Al7BN8 in Cm, As on Al's site, an ordered alloy, on the 4b site with 4 N neighbours at a mean 1.90 Å; DD-RSH-CAM (remark: this charge state isn't settled); minimum As–N interatomic distance in charge state -4 2.12 angstrom; Δr(As) from the lattice site, q = -4 0.72 angstrom
ScAl7N8 in Cm, As on Al's site, an ordered alloy, on the 2a site with 4 N neighbours at a mean 1.91 Å; HSE; minimum As–N interatomic distance in charge state +2 1.79 angstrom; Δr(As) from the lattice site, q = +2 0.01 angstrom; minimum As–N interatomic distance in charge state 0 1.88 angstrom; Δr(As) from the lattice site, q = 0 0.07 angstrom; minimum As–N interatomic distance in charge state -2 2.00 angstrom; Δr(As) from the lattice site, q = -2 0.49 angstrom